DFT results

formula	method	remark	formation energy taking CH$_4$(g), NH$_3$(g) and H$_2$(g) as reference states [eV]
CH$_3$CH(CH$_3$)NC(CH$_2$)NCH(CH$_3$)CH$_3$/NiSi(111) with mixed Ni/Si termination	r2SCAN+rVV10//rev-vdW-DF2	the same calculation in rev-vdW-DF2 missed its lab check	6.02